DFT results

r2SCAN-D4/SMD//B3LYP-D4 predicts that the aqueous cleavage of the Al-Sb bond of Al(OH)2(H2O)-SbH2 (a cluster model of AlSb) by HCl (3 further explicit waters, etchant at 1 mol/L, its parts already together, a path on which the metal first binds the new group) (remark: this method missed its lab check; the metal has fewer neighbors than in many solids, so may react far more easily than its film; the metal may hold too few waters; ωB97M-V's barriers on metals are below measured ones) has a Gibbs energy barrier at 25 °C (largest rise from the reactants or any minimum reached first) of 31.5 kJ/mol and a log10 of the Eyring rate per bond in s⁻¹ (25 °C, 1 mol/L of preassociated etchant) of 7.3.
ωB97M-V/SMD//B3LYP-D4 predicts that the aqueous cleavage of the Si-O bond of Si(CH3)-O at a corner of the cage Si4O6, whose other corners bear H (a cluster model of a low-k organosilicate) by water (helped by H3PO4) (3 further explicit waters, etchant at 1 mol/L, direct path with no adduct) (remark: this method missed its lab check) has a Gibbs energy barrier at 25 °C (largest rise from the reactants or any minimum reached first) of 76.5 kJ/mol, a log10 of the Eyring rate per bond in s⁻¹ (25 °C, 1 mol/L of etchant) of -0.6 and a log10 of the second-order Eyring rate constant per bond in L mol⁻¹ s⁻¹ (25 °C, dilute limit) of -0.6.
ωB97M-V/C-PCM//B3LYP-D4 predicts that the aqueous cleavage of the Si-Cl bond of Si(SiH3)3-Cl (a cluster model of silicon after a halogen's etch) by acid hydrolysis with H3O⁺ (3 further explicit waters, etchant at 1 mol/L, associative path) (remark: this method missed its lab check; probably too high, as the hydronium must stay beside the bond) has a Gibbs energy barrier at 25 °C (largest rise from the reactants or any minimum reached first) of 94.3 kJ/mol and a log10 of the Eyring rate per bond in s⁻¹ (25 °C, 1 mol/L of etchant) of -3.7.
PBE0-D3(BJ)/SMD//B3LYP-D4 gives Si–C bond cleavage in Si(OH)3-CH2SiH3 (SiC or SiCO cluster model) via acid hydrolysis with H3O⁺ in water (explicit solvation by 2 extra waters, 1 molar etchant, dissociative channel) (remark: this method missed its lab check; probably too high, as the hydronium must stay beside the bond) a Gibbs energy barrier at 25 °C (largest rise from the reactants or any minimum reached first) of 141.2 kJ/mol and a log10 of the Eyring rate per bond in s⁻¹ (25 °C, 1 mol/L of etchant) of -12.0.
PBE0-D3(BJ)/SMD//B3LYP-D4 gives the aqueous cleavage of the Ge-N bond of Ge(OH)3-NH2 (a cluster model of the oxidised surface of a nitride of Ge) by acid hydrolysis with H3O⁺ (3 further explicit waters, etchant at 1 mol/L, associative path) (remark: this method missed its lab check) a Gibbs energy barrier at 25 °C (largest rise from the reactants or any minimum reached first) of 41.3 kJ/mol and a log10 of the Eyring rate per bond in s⁻¹ (25 °C, 1 mol/L of etchant) of 5.6.
r2SCAN-D4/SMD//B3LYP-D4 predicts that the splitting of the silicon model compound SiH2(OH)-Si(OH)3 at the Si-Si bond by HF in water (with 3 extra explicit water molecules and 1 M etchant, via an associative route) (remark: this method missed its lab check) has a Gibbs energy barrier at 25 °C (largest rise from the reactants or any minimum reached first, even off the path) of 87.3 kJ/mol and a log10 of the Eyring rate per bond in s⁻¹ (25 °C, 1 mol/L of etchant) of -2.5.
LC-ωPBE-D3(BJ)/SMD//B3LYP-D4 gives the H3PO4-assisted Si-O hydrolysis step in aqueous etching of SiO2 (modeled by the Si(OSiH3)2F-OSiH3 cluster) (with 3 extra explicit water molecules and 1 M etchant, via an associative route) (remark: this method missed its lab check) a Gibbs energy barrier at 25 °C (largest rise from the reactants or any minimum reached first) of 61.4 kJ/mol and a log10 of the Eyring rate per bond in s⁻¹ (25 °C, 1 mol/L of etchant) of 2.0.
ωB97M-V/SMD//B3LYP-D4 predicts that the aqueous reaction of HBr with Ti(OH)3-NHTi(OH)3 (a model cluster for the oxidised surface of titanium nitride) that breaks the Ti–N bond (microsolvated by 3 additional H2O, c(preassociated etchant) = 1 mol/L, entering ligand first adds to the metal center) (remark: this method missed its lab check; the metal has fewer neighbors than in many solids, so may react far more easily than its film; the metal may hold too few waters; ωB97M-V's barriers on metals are below measured ones; forms with a further bridge, which can be much lower, were left out) has a Gibbs energy barrier at 25 °C (largest rise from the reactants or any minimum reached first) of 34.7 kJ/mol and a log10 of the Eyring rate per bond in s⁻¹ (25 °C, 1 mol/L of preassociated etchant) of 6.7.
PBE0-D3(BJ)/SMD//B3LYP-D4 gives the aqueous HF etch reaction that breaks the Ga-O bond of [Ga(OH)3-OSi(OH)3]⁻ (Ga-silicate model cluster) (pathway with the entering group first bound to the metal, at 1 M etchant with 3 more explicit waters) (remark: this method missed its lab check; the metal has fewer neighbors than in many solids, so may react far more easily than its film; the metal may hold too few waters; ωB97M-V's barriers on metals are below measured ones; forms with a further bridge, which can be much lower, were left out) a Gibbs energy barrier at 25 °C (largest rise from the reactants or any minimum reached first) of 56.2 kJ/mol and a log10 of the Eyring rate per bond in s⁻¹ (25 °C, 1 mol/L of etchant) of 3.0.
r2SCAN-D4/SMD//B3LYP-D4 gives the wet-etch step in which aqueous HF2⁻ breaks the Ge-Si bond of Ge(OSiH3)2(SiH3)-SiH3 (cluster model for SiGe with native oxide on top) (with 3 extra explicit water molecules and 1 M etchant, via an associative route) (remark: this method missed its lab check; rough, as its top isn't a saddle; ωB97M-V's barriers for Ge and SiGe are far above those from measured etch rates) a Gibbs energy barrier at 25 °C (largest rise from the reactants or any minimum reached first) of 141.8 kJ/mol and a log10 of the Eyring rate per bond in s⁻¹ (25 °C, 1 mol/L of etchant) of -12.1.
ωB97M-V/SMD//B3LYP-D4 gives the aqueous cleavage of the Si-C bond of Si(OH)3-C(SiH3)3 (a cluster model of SiC or SiCO) by water (3 further explicit waters, in pure water, direct path with no adduct) (remark: this method missed its lab check) a Gibbs energy barrier at 25 °C (largest rise from the reactants or any minimum reached first) of 126.4 kJ/mol and a log10 of the Eyring rate per bond in s⁻¹ (25 °C, in pure water) of -9.4.
DLPNO-CCSD(T)/CBS//B3LYP-D4 plus ωB97M-V/SMD solvation predicts that the aqueous cleavage of the Si-C bond of Si(OH)3-CH2SiH3 (a cluster model of SiC or SiCO) by HF (3 further explicit waters, etchant at 1 mol/L, dissociative path) (remark: this method missed its lab check) has a Gibbs energy barrier at 25 °C (largest rise from the reactants or any minimum reached first) of 166.7 kJ/mol and a log10 of the Eyring rate per bond in s⁻¹ (25 °C, 1 mol/L of etchant) of -16.4.
LC-ωPBE-D3(BJ)/SMD//B3LYP-D4 predicts that aqueous-phase rupture of the Nb–N linkage in NbO(OH)2-NHNbO(OH)2, a molecular model of surface-oxidised niobium nitride, by water alone (microsolvated by 3 additional waters, hydrolysis in pure water) (remark: this method missed its lab check; the metal has fewer neighbors than in many solids, so may react far more easily than its film; the metal may hold too few waters; ωB97M-V's barriers on metals are below measured ones; forms with a further bridge, which can be much lower, were left out) has a Gibbs energy barrier at 25 °C (largest rise from the reactants or any minimum reached first) of 33.0 kJ/mol and a log10 of the Eyring rate per bond in s⁻¹ (25 °C, in pure water) of 7.0.
LC-ωPBE-D3(BJ)/SMD//B3LYP-D4 predicts that aqueous-phase rupture of the Zr–N linkage in Zr(OH)3-NHZr(OH)3, a molecular model of surface-oxidised zirconium nitride, by water alone (microsolvated by 3 additional waters, hydrolysis in pure water) (remark: this method missed its lab check; rough, as its top isn't a saddle; the metal has fewer neighbors than in many solids, so may react far more easily than its film; the metal may hold too few waters; ωB97M-V's barriers on metals are below measured ones; forms with a further bridge, which can be much lower, were left out) has a Gibbs energy barrier at 25 °C (largest rise from the reactants or any minimum reached first) of 43.9 kJ/mol and a log10 of the Eyring rate per bond in s⁻¹ (25 °C, in pure water) of 5.1.
r2SCAN-D4/SMD//B3LYP-D4 gives the aqueous reaction of H2SO4 with B(OH)2-OSi(OH)3 (a model cluster for borosilicate glass) that breaks the B–O bond (microsolvated by 3 additional H2O, c(preassociated etchant) = 1 mol/L, competing associative path, not the lowest path found) (remark: this method missed its lab check) a Gibbs energy barrier at 25 °C (largest rise from the reactants or any minimum reached first) of 55.7 kJ/mol.
LC-ωPBE-D3(BJ)/SMD//B3LYP-D4 gives the reaction in which water breaks the Ge-H bond of aqueous GeH3-H (in neat water with 3 additional explicit waters, direct route without adduct formation) (remark: this method missed its lab check; ωB97M-V's barriers for Ge and SiGe are far above those from measured etch rates) a Gibbs energy barrier at 25 °C (largest rise from the reactants or any minimum reached first) of 188.2 kJ/mol and a log10 of the Eyring rate per bond in s⁻¹ (25 °C, in pure water) of -20.2.
r2SCAN-D4/SMD//B3LYP-D4 gives the aqueous cleavage of the Si-O bond of Si(CH3)2(OH)-OSiH3 (a cluster model of a low-k organosilicate) by H3PO4 (3 further explicit waters, etchant at 1 mol/L, direct path with no adduct) (remark: this method missed its lab check) a Gibbs energy barrier at 25 °C (largest rise from the reactants or any minimum reached first) of 89.7 kJ/mol and a log10 of the Eyring rate per bond in s⁻¹ (25 °C, 1 mol/L of etchant) of -2.9.
ωB97M-V/SMD//B3LYP-D4 predicts that aqueous Ge-Sn scission with HF2⁻ as the etching species (GeF3-SnH3 cluster for GeSn) (with 3 extra explicit water molecules and 1 M etchant, via an associative route) (remark: this method missed its lab check; B3LYP-D4 and ωB97M-V disagree, so the saddle may be misplaced) has a Gibbs energy barrier at 25 °C (largest rise from the reactants or any minimum reached first) of 115.2 kJ/mol, a log10 of the Eyring rate per bond in s⁻¹ (25 °C, 1 mol/L of etchant) of -7.4 and a log10 of the second-order Eyring rate constant per bond in L mol⁻¹ s⁻¹ (25 °C, dilute limit) of -7.4.
PBE0-D3(BJ)/SMD//B3LYP-D4 predicts that the aqueous cleavage of the Si-Ge bond of Si(OSiH3)(GeH3)2-GeH3 (a cluster model of SiGe under its native oxide) by HF (with 3 extra explicit water molecules and 1 M etchant, via an associative route) (remark: this method missed its lab check; ωB97M-V's barriers for Ge and SiGe are far above those from measured etch rates) has a Gibbs energy barrier at 25 °C (largest rise from the reactants or any minimum reached first) of 86.3 kJ/mol and a log10 of the Eyring rate per bond in s⁻¹ (25 °C, 1 mol/L of etchant) of -2.3.
ωB97M-V/C-PCM//B3LYP-D4 predicts that HF/AcOH-induced Si–O scission in SiF3-OSiH3 (a cluster mimicking SiO2) in aqueous medium (3 extra explicit H2O, [preassociated etchant] = 1 M, associative mechanism) (remark: this method missed its lab check) has a Gibbs energy barrier at 25 °C (largest rise from the reactants or any minimum reached first) of 38.7 kJ/mol and a log10 of the Eyring rate per bond in s⁻¹ (25 °C, 1 mol/L of preassociated etchant) of 6.0.
LC-ωPBE-D3(BJ)/SMD//B3LYP-D4 predicts that Ge-O bond breaking by HCl(aq) in GeO2 modeled as a GeCl2(OH)-OGeH3 cluster (3 extra explicit H2O, [preassociated etchant] = 1 M, associative mechanism) (remark: this method missed its lab check) has a Gibbs energy barrier at 25 °C (largest rise from the reactants or any minimum reached first) of 44.1 kJ/mol and a log10 of the Eyring rate per bond in s⁻¹ (25 °C, 1 mol/L of preassociated etchant) of 5.1.
r2SCAN-D4/SMD//B3LYP-D4 gives the aqueous oxidation of the Si-H bond of Si(SiH3)2F-H (a cluster model of silicon) by HO2⁻ (3 further explicit waters, etchant at 1 mol/L, multistep oxidation) (remark: this method missed its lab check) a Gibbs energy barrier at 25 °C (largest rise from the reactants or any minimum reached first) of 17.1 kJ/mol and a log10 of the Eyring rate per bond in s⁻¹ (25 °C, 1 mol/L of etchant) of 9.8.
ωB97M-V/C-PCM//B3LYP-D4 gives the reaction of OH⁻ with the cyclic Si(OH)2O(SiH2O)2 cluster in water (strained SiO2 model, breaking the Si–O bond of Si(OH)2-O) (with 3 extra explicit water molecules and 1 M etchant, via an associative route) (remark: this method missed its lab check) a Gibbs energy barrier at 25 °C (largest rise from the reactants or any minimum reached first) of 54.9 kJ/mol and a log10 of the Eyring rate per bond in s⁻¹ (25 °C, 1 mol/L of etchant) of 3.2.
LC-ωPBE-D3(BJ)/SMD//B3LYP-D4 predicts that the splitting of Si(OSiH3)2(OH)-OSiH3 (model cluster for SiO2) at its Si–O bond by the HF2⁻ anion together with the NH4⁺ cation in aqueous medium (3 extra explicit H2O, [preassociated etchant] = 1 M, associative mechanism) (remark: this method missed its lab check) has a Gibbs energy barrier at 25 °C (largest rise from the reactants or any minimum reached first) of 61.0 kJ/mol and a log10 of the Eyring rate per bond in s⁻¹ (25 °C, 1 mol/L of preassociated etchant) of 2.1.
PBE0-D3(BJ)/SMD//B3LYP-D4 predicts that the aqueous cleavage of the Si-O bond of Si(CH3)2F-OSiH3 (a cluster model of a low-k organosilicate) by water (3 further explicit waters, in pure water, associative path) (remark: this method missed its lab check; a lower path may exist) has a Gibbs energy barrier at 25 °C (largest rise from the reactants or any minimum reached first) of 103.0 kJ/mol and a log10 of the Eyring rate per bond in s⁻¹ (25 °C, in pure water) of -5.3.
PBE0-D3(BJ)/SMD//B3LYP-D4 gives ethylenediamine-mediated hydrolysis of the Si–O linkage in the SiO2 model compound Si(OH)2F-OSi(OH)3 under aqueous conditions (explicit solvation by 3 further H2O, 1 mol dm⁻³ etchant, associative mechanism as an alternative to the lowest route found) (remark: this method missed its lab check) a Gibbs energy barrier at 25 °C (largest rise from the reactants or any minimum reached first) of 53.5 kJ/mol.
PBE0-D3(BJ)/SMD//B3LYP-D4 predicts that the aqueous cleavage of the Si-F bond of Si(OSiH3)2(OH)-F (a cluster model of fluorinated SiO2) by OH⁻ (3 further explicit waters, etchant at 1 mol/L, associative path) (remark: this method missed its lab check) has a Gibbs energy barrier at 25 °C (largest rise from the reactants or any minimum reached first) of 64.7 kJ/mol and a log10 of the Eyring rate per bond in s⁻¹ (25 °C, 1 mol/L of etchant) of 1.5.
ωB97M-V/SMD//B3LYP-D4 gives the aqueous cleavage of the Zn-O bond of Zn(OH)(H2O)2-OSn(OH)3 (a cluster model of an oxide of In, Ga, Zn or Sn, such as IGZO or ITO) by HF2⁻ (3 further explicit waters, etchant at 1 mol/L, a path on which the metal first binds the new group) (remark: this method missed its lab check; the metal has fewer neighbors than in many solids, so may react far more easily than its film; the metal may hold too few waters; ωB97M-V's barriers on metals are below measured ones; forms with a further bridge, which can be much lower, were left out) a Gibbs energy barrier at 25 °C (largest rise from the reactants or any minimum reached first) of 33.8 kJ/mol and a log10 of the Eyring rate per bond in s⁻¹ (25 °C, 1 mol/L of etchant) of 6.9.
r2SCAN-D4/SMD//B3LYP-D4 gives the aqueous oxidation of the Si-Si bond of SiH2(OH)-SiH2CH3 (a cluster model of carbon-doped silicon) by H2O2 (multistep oxidation in 1 M etchant with 3 extra explicit solvent waters) (remark: this method missed its lab check) a Gibbs energy barrier at 25 °C (largest rise from the reactants or any minimum reached first) of 67.9 kJ/mol and a log10 of the Eyring rate per bond in s⁻¹ (25 °C, 1 mol/L of etchant) of 0.9.
LC-ωPBE-D3(BJ)/SMD//B3LYP-D4 predicts that the aqueous cleavage of the Si-C bond of Si(OH)3-CH(SiH3)2 (a cluster model of SiC or SiCO) by acid hydrolysis with H3O⁺ (3 further explicit waters, etchant at 1 mol/L, an alternative to the lowest path found, direct path with no adduct) (remark: this method missed its lab check; probably too high, as the hydronium must stay beside the bond) has a Gibbs energy barrier at 25 °C (largest rise from the reactants or any minimum reached first) of 179.5 kJ/mol.
r2SCAN-D4/SMD//B3LYP-D4 gives the hydrolytic cleavage of the Si–N bond of Si(NH2)2-NH in the cyclic silicon nitride cluster Si(NH2)2NH(SiH2NH)2 by aqueous acid (H3O⁺) (explicit solvation by 3 further H2O, 1 mol dm⁻³ etchant, associative mechanism as an alternative to the lowest route found) (remark: this method missed its lab check; ωB97M-V's Si-N barriers are far below those from measured etch rates) a Gibbs energy barrier at 25 °C (largest rise from the reactants or any minimum reached first) of 29.5 kJ/mol.
PBE0-D3(BJ)/SMD//B3LYP-D4 gives Ge-O bond breaking by H2O2(aq), without O-O scission, in GeO2 modeled as a Ge(OGeH3)(OH)2-OGeH3 cluster (with 3 extra explicit water molecules and 1 M etchant, via an associative route) (remark: this method missed its lab check; a lower path may exist) a Gibbs energy barrier at 25 °C (largest rise from the reactants or any minimum reached first) of 73.2 kJ/mol and a log10 of the Eyring rate per bond in s⁻¹ (25 °C, 1 mol/L of etchant) of 0.0.